1. MoVNb2 in Fm-3m, (110)-oriented surface, 11.2 Å slab: HSE06 (remark: doubtful: it includes the strain energy of another functional's geometry) γ_surf 2.59 J m⁻²
2. SrMgAl4 in P6/mmm, (10-10) surface, 12.0 Å film: r2SCAN+SOC (remark: doubtful) near-Fermi-level density of states (DOS, window half-width ≈ 0.2 eV) 0.392 states/eV per atom